DFT results

θ-Al₂O₃ in C2/m, No. 12, H-H pair (Hᵢ–Hᵢ), charge -1, spin 1/2, about C1 symmetry, nucleus: O with 3 Al at 1.77 to 1.88 Å, 2.26 Å from the atom with the most spin by r2SCAN on HSE06 geometries (remark: this charge is never the stable one; in a test radical the isotropic part was over 25% off the all-electron value) → isotropic ¹⁷O hyperfine coupling a -38.4 MHz, axial ¹⁷O hyperfine coupling b (A∥ = a + 2b) -6.85 MHz
monoclinic ZrO₂ in P2₁/c, No. 14, substitutional Pb on the Zr site (Pb_Zr), charge -1, spin 1/2, about C1 symmetry, nucleus: O with 3 Zr at 2.10 to 2.22 Å and 1 Pb at 2.43 Å, 2.43 Å from the atom with the most spin by hybrid DFT (HSE06) (remark: this charge is never the stable one) → isotropic ¹⁷O hyperfine coupling a -38.0 MHz, axial ¹⁷O hyperfine coupling b (A∥ = a + 2b) -7.77 MHz, quadrupole coupling eQVzz/h of ¹⁷O -1.36 MHz, field-gradient asymmetry η 0.16, net spin on the atom (in its Voronoi cell) 0.055 electrons, net s spin on the atom (in its PAW sphere) 0.004 electrons
baddeleyite-type HfO₂, Ti-Sc pair (Ti_Hf–Sc_Hf), charge 0, spin 1/2, about C1 symmetry, nucleus: O with 3 Hf at 2.05 to 2.20 Å, 2.6 Å from the atom with the most spin by hybrid DFT (HSE06) (remark: a lower, rearranged state exists) → isotropic ¹⁷O hyperfine coupling a -17.4 MHz, axial ¹⁷O hyperfine coupling b (A∥ = a + 2b) -15.1 MHz, quadrupole coupling eQVzz/h of ¹⁷O -1.95 MHz, field-gradient asymmetry η 0.83, net spin on the atom (in its Voronoi cell) 0.087 electrons, net s spin on the atom (in its PAW sphere) 0.003 electrons
bixbyite In₂O₃ in Ia-3, No. 206, F-Mg pair (Fᵢ–Mg_In), charge -1, spin 1/2, on the In site with 6 O at a mean 2.18 Å, about C1 symmetry, nucleus: O with 1 Mg at 2.01 Å and 2 In at 2.18 to 2.26 Å, with the most spin by PBEsol on HSE06 geometries (remark: a lower, rearranged state exists) → isotropic ¹⁷O hyperfine coupling a -29.5 MHz, axial ¹⁷O hyperfine coupling b (A∥ = a + 2b) -105 MHz, quadrupole coupling eQVzz/h of ¹⁷O -10.4 MHz, net spin on the atom (in its Voronoi cell) 0.713 electrons
α-quartz SiO2 in P3221, S on O's site next to interstitial Cu, charge 0, spin 1/2, about C1 symmetry, nucleus: O with 2 Si at 1.64 Å and 1 Cu at 2.15 Å, 2.15 Å from the atom with the most spin by r2SCAN on HSE06 geometries (remark: this charge is never the stable one; in a test radical the isotropic part was over 25% off the all-electron value) → isotropic ¹⁷O hyperfine coupling a -15.3 MHz, axial ¹⁷O hyperfine coupling b (A∥ = a + 2b) -1.75 MHz
A-type La₂O₃, F-Al pair (F_O–Al_La), charge 0, spin 1/2, on the O site with 6 La at a mean 2.73 Å, about C1 symmetry, nucleus: O with 4 La at 2.33 to 2.39 Å, 2.39 Å from the atom with the most spin by DD-PBE0 on HSE06 geometries (remark: the cell is far too small for this state) → isotropic ¹⁷O hyperfine coupling a -1.92 MHz, axial ¹⁷O hyperfine coupling b (A∥ = a + 2b) -3.94 MHz, quadrupole coupling eQVzz/h of ¹⁷O 0.88 MHz, net spin on the atom (in its Voronoi cell) 0.074 electrons
rutile GeO₂ in P4₂/mnm, No. 136, vacancy-Si pair (Va_Ge–Si_Ge), charge -2, spin 1, about C1 symmetry, nucleus: O with 3 Ge at 1.86 to 1.93 Å, 2.56 Å from the atom with the most spin by DD-PBE0 on HSE06 geometries → isotropic ¹⁷O hyperfine coupling a -2.56 MHz, axial ¹⁷O hyperfine coupling b (A∥ = a + 2b) -2.20 MHz, quadrupole coupling eQVzz/h of ¹⁷O 7.59 MHz, net spin on the atom (in its Voronoi cell) 0.022 electrons
rutile TiO2 in P42/mnm, Y on Ti's site, charge 0, spin 1/2, about C1 symmetry, nucleus: O with 3 Ti at 1.95 to 1.99 Å, 2.73 Å from the atom with the most spin by DD-PBE0 on HSE06 geometries → isotropic ¹⁷O hyperfine coupling a -5.91 MHz, axial ¹⁷O hyperfine coupling b (A∥ = a + 2b) -5.77 MHz, net spin on the atom (in its Voronoi cell) 0.033 electrons